{"compound": "ThTlAuSeS2", "space_group": "Cmcm", "method": "HSE06", "remark": "doubtful: it includes the strain energy of another functional's geometry", "ΔH_mix relative to ThTlAuSe3 (Cmcm) and ThTlAuS3 (Cmcm) [meV/atom]": 3.640}